Computed values

According to r2SCAN, HfPd14Al in P4/mmm has an ε2^inter(3 eV) of 13 and an ε2^inter(5 eV) of 6.0.